Computed values

8-cation-layer free-standing (100) slab of NaCl-type GaN (Fm-3m), 2×2 supercell, 2 H2O adsorbed on each surface per 36 Å² cell
functional: r2SCAN+rVV10
remark: this method missed its lab check; it may have no barrier to the lower form; only metastable
surface energy per unit area (mean of both faces, relative to the crystal and free H2O at 0 K): -1.18 J m⁻²
average adsorption energy E_ads per H2O molecule, referenced to the clean slab (negative if favourable): -2.863 eV

aqueous Zn-Te scission with HBr as the etching species (Zn(OH)(H2O)2-TeH cluster for ZnTe), 1 M pre-complexed etchant, +3 explicit H2O, new metal-ligand bond forms first
functional: r2SCAN-D4/SMD//B3LYP-D4
remark: this method missed its lab check; the metal has fewer neighbors than in many solids, so may react far more easily than its film; the metal may hold too few waters; ωB97M-V's barriers on metals are below measured ones
Gibbs energy of activation at 25 °C taken as the largest increase from the reactants or any preceding minimum: 49.4 kJ/mol
base-10 logarithm of the per-bond Eyring rate in s⁻¹ at 25 °C and a pre-associated etchant concentration of 1 mol L⁻¹: 4.1

dissociation of adsorbed H2 into 2 adsorbed H on Al/Co-terminated CoAl(110) precovered with N(CH3)2 at 3.3 per nm², 0.91 nm² of surface per periodic cell
functional: rev-vdW-DF2
remark: not checked against measurements
energy of reaction with all species adsorbed separately: -1.40 eV

bare Mo(110) slab, Al atom (bonded to C and 2 Cl, and to 2 Mo of the surface) of intact adsorbed AlMeCl2, adsorbed at an areal density of 0.89/nm²
functional: RPBE ΔSCF on r2SCAN+rVV10 geometries
remark: its lab check passed, but had no case like this; its calibration, in a metal, may not carry over; at best metastable, as a reacted form is lower
binding energy of the Al 2p3/2 photoemission line (zero at the Fermi level, calibrated using one measured line): 73.21 eV

bare rutile TiO2(110), ordered monolayer of the thiol C6H6S (R-SH → RS* + H*, R = phenyl, H* on a surface anion), 3.49 molecules per nm², 2 per cell
functional: rev-vdW-DF2
remark: this kind of calculation missed its lab check; sensitive to the slab's thickness; protons moved, so the layer isn't quite the equation's product
d_SAM (top uncoated-surface atom to top adsorbate atom, excl. H): 4.4 Å

amorphous GaF3, ligand transfer F* + Si(CH3)4 → CH3* + SiF(CH3)3, which hands CH3 to a top Ga atom (originally bonded to 5 F), 1.39 nm² cell
functional: ωB97M-V//r2SCAN+rVV10
remark: not checked against measurements; one site of one small amorphous model
pre-reaction adsorption energy, negative for a bound state: -0.54 eV
reaction energy to the adsorbed products, referenced to the separated reactants, excluding desorption: -1.02 eV
E_rxn for the most stable form of the surface found, isolated reactants to isolated products: -1.32 eV

bare (100)-oriented MgO substrate, etch step SF4(g) → F (on 1 Mg) + SF3 (on 2 Mg and 1 O), with the surface's Mg-O parted (SF4 breaking its S-F bond), computational cell spanning 1.41 nm² in the surface plane
functional: RPBE//r2SCAN+rVV10
remark: not checked against measurements; a barrierless path may exist; the path starts from an adduct; the saddle covers only a later part of the step; the saddle covers only part of the step
reverse barrier height: 0.24 eV

nitrogen vacancy (V_N) close to the interface between amorphous Al2O3 and amorphous Si3N4, at a depth of 5.2 Å in amorphous Si3N4 from interface 2, 3-fold coordinated by Si
functional: r²SCAN
remark: one site in one model; the defect moves or rebonds away from this site; its rebonding leaves an atom further out short of a bond; not converged with the cell's size; the same calculation in HSE06 missed its lab check
(+3/-1) charge transition level above the a-Si3N4 VBM: 1.86 eV

gallium zinc oxide (amorphous, 1 Ga per 2 Zn), O atom (bonded to 2 Ga and 1 Zn; 3.85 Å from the defect) at interstitial H (charge -1; as H on metal; nearest metals Zn at 1.6 Å, Zn at 1.7 Å, Zn at 2.0 Å, Zn at 2.7 Å and Zn at 3.4 Å)
functional: LAK on r2SCAN geometries
remark: such values missed their lab check; a learned potential made the glass; usually not the lowest form at this charge
¹⁷O quadrupole coupling constant (C_Q): 5.36 MHz

solid Os(C20H28) (C20H28 has SMILES CC(C)(C)C([c-]1cccc1)C([c-]1cccc1)C(C)(C)C), molecular crystal, space group Pbca, 8 formula units per primitive cell, hypothetical packing copied from the Ru analogue
functional: rev-vdW-DF2
mass density: 1.887 g/cm3
min(a, b, c): 8.601 Å
median of the three unit-cell edge lengths: 15.273 Å
largest lattice constant: 24.585 Å

Ru(CH3)Cp(CO)2 adsorbed on Ru(0001) precovered with 10.1 H per nm², 1.59 nm² of surface per periodic cell
functional: RPBE//rev-vdW-DF2
remark: the same calculation in rev-vdW-DF2 missed its lab check on clean surfaces; it may split as it lands; the search may have missed a lower arrangement of the layer
change in adsorbate binding energy from the clean surface (positive = weakened, negative = strengthened): 0.37 eV

amorphous In-Ga-Zn oxide (In:Ga:Zn = 1:3:6), O atom (bonded to 2 Ga and 2 Zn; 3.68 Å from the defect) at interstitial H (charge +1; as a hydroxyl; nearest metals Zn at 2.3 Å, Zn at 2.4 Å, Ga at 2.5 Å, Zn at 2.6 Å and Ga at 2.7 Å)
functional: LAK on r2SCAN geometries
remark: such values missed their lab check; a learned potential made the glass
¹⁷O quadrupole coupling constant (C_Q): -3.55 MHz

amorphous W2N with one added Ru atom, largest interstitial voids as initial sites, relaxed, arithmetic mean over sites
functional: RPBE on r2SCAN geometries
remark: the same calculation in r2SCAN missed its lab check; a learned potential made the glass; a lower path may be missing; an estimate, as the glass settled further at some sites; single hops understate the barrier to diffusion
saddle-point solution energy of the lowest-barrier hop vs. bulk Ru: 2.10 eV

amorphous In-Ga oxide (In:Ga = 1:1), O atom (neighbours Ga at 1.83 Å (which has 3 O), Ga at 1.86 Å (4 O), In at 2.31 Å (6 O); 2.58 Å from the defect) at an O vacancy holding one H (charge -1; as H on metal; the missing O was bonded to 1 In and 2 Ga; nearest metals Ga at 1.7 Å, In at 2.0 Å, Ga at 3.0 Å, Ga at 3.5 Å and Ga at 3.5 Å)
functional: r2SCAN ΔSCF
remark: not checked against measurements; a learned potential made the glass; it may ionize in a larger cell; metals trap two of the electrons, and in HSE06 such forms are almost never as stable as charge +1; includes a lasting rearrangement of the glass; without the cell's charged background, about 0.2 eV higher per unit of positive charge
ΔBE(O 1s) relative to the O mean in the defect-free film: 0.58 eV

[Ce(NO3)(H2O)7]2+ cation in aqueous media, capped square antiprismatic, doublet, ligand bound by 2 O; ligand, in any protonation state: nitrate
functional: ωB97M-V/SMD//B3LYP-D4 with no outer waters
IAO-derived charge on the cerium atom: 1.50 e
net charge on the NO3 ligand from IAO population analysis: -0.69 e
mean IAO partial charge on the H₂O ligands: 0.17 e
IAO partial charge of the most positively charged hydrogen atom: 0.431 e
spin population on Ce: 1.01

OH-terminated amorphous InGaZnO4 (6.9 OH nm⁻²), O atom (in a molecule with no bond to the surface; bonded to C; one of 6 alike) of intact adsorbed W(CO)6, adsorbed at an areal density of 0.86/nm²
functional: HSE06 ΔSCF on r2SCAN+rVV10 geometries
remark: its lab check passed, but had no case like this; one small patch, and a learned potential made the glass; the surface is metastable, as it has a lower form
O 1s core-level binding energy (CLBE, from the surface's pre-adsorption vacuum level, aligned to one measured peak): 538.71 eV
O 1s relative binding energy (substrate line set to zero): 4.18 eV

bare (111) face of Cu2O, C atom (in CH3; bonded to 3 H, and to O of the surface) of reacted GaMe3 (split into C2H6Ga (on O) and CH3O (with O from the slab, with no bond to the surface)), adsorbed at an areal density of 0.81/nm²
functional: r2SCAN ΔSCF on r2SCAN+rVV10 geometries
remark: not checked against measurements; another termination may be more stable; the surface is metastable, as it has a lower form; includes a rearrangement of the slab; other products may be lower; less sure, as electrons probably drifted into a level that the hole pulls down
shift in carbon 1s binding energy from that of carbon bonded to 3 H and Ga in trimethylgallium vapour: 1.53 eV
final-state (screening) contribution to the C 1s core-level shift relative to C bonded to 3 H and Ga in gaseous GaMe3: -1.04 eV

CaTiO3 perovskite (2 Nd_Ca + 1 Ca vacancy per 8 f.u.), most favourable arrangement found, vanishing stress tensor, Pmm2, pseudocubic setting with a ≤ b ≤ c
functional: PBEsol on r2SCAN+rVV10 geometries
remark: not checked against measurements
mean Ti Born charge Z* parallel to a: 6.45 e
mean Ti BEC along b: 6.85 e
site-averaged BEC of Ti along c: 6.03 e
mean O Born charge Z* parallel to a: -2.98 e
mean O BEC along b: -3.13 e
site-averaged BEC of O along c: -2.90 e

gaseous Pd(hfac), name: (hexafluoroacetylacetonato)palladium
functional: binary-encounter-Bethe (BEB) theory on G0W0 levels//ωB97X-D3(BJ)
remark: not checked against measurements
total electron ionization cross section at 10 eV: 0.0724 Å²
total electron ionization cross section at 12 eV: 0.759 Å²
total electron ionization cross section at 15 eV: 2.26 Å²
total electron ionization cross section at 20 eV: 6.05 Å²
total electron ionization cross section at 30 eV: 13.3 Å²
total electron ionization cross section at 50 eV: 20.7 Å²

an O vacancy near the interface of SiO2 on relaxed Si0.25Ge0.75(001), 5.4 Å into the amorphous SiO2 from interface 1, total charge 0, reaction: Si-Si + H2 → Si-H + H-Si
functional: r2SCAN+rVV10
remark: one path at one site in one model; may include a change elsewhere in the stack; not checked against measurements
E_IS − E(site⁰) − E(H2, gas): 0.06 eV
E_TS − E(site⁰) − E(H2, gas): 2.21 eV
energy of the reaction-path end point relative to the neutral site and H2 at infinite separation: -0.97 eV

monoclinic hafnia (P2_1/c, no. 14), H_i–S_O center, O site, CN = 3 (Hf), d_avg = 2.08 Å, M = 1 μB (q = 0), 0 μB (q = -1)
functional: r2SCAN + one-dimensional multiphonon theory with HSE06 coupling
remark: one charge is never the lowest (negative U); the host also self-traps holes; other routes probably dominate; such values missed their lab check badly, and real capture can be far faster
hole-capture cross section of the -1 charge state at 300 K, direct multiphonon process: 7.5e-18 cm²

AlI* on θ-CuAl2(001) (Al-terminated) precovered with 15.7 Al nm⁻², 1.46 nm² of surface per periodic cell
functional: rev-vdW-DF2
remark: the surface itself rearranges
net charge of the adsorbed species by Bader analysis: -0.14 e
ΔΦ_ads: 0.32 eV
harmonic ν_max of the adsorbate: 304 cm⁻¹

hexagonal hafnium diboride (P6/mmm, no. 191), point defect Mo_i
functional: optB86b-vdW on r2SCAN geometries
remark: not checked against measurements; may not be converged with the cell's size; it pushes an atom of B off its site
Mo defect formation energy (reference: elemental bulk Mo): 12.83 eV

CNH(ads) on Ti5Si3(0001) with Si/Ti termination
functional: optB88-vdW//rev-vdW-DF2
remark: the same calculation in rev-vdW-DF2 missed its lab check; the program warned about an electronic state; an adsorbed atom has sunk below the surface
formation energy relative to CH4(g), NH3(g) and H2(g): -0.08 eV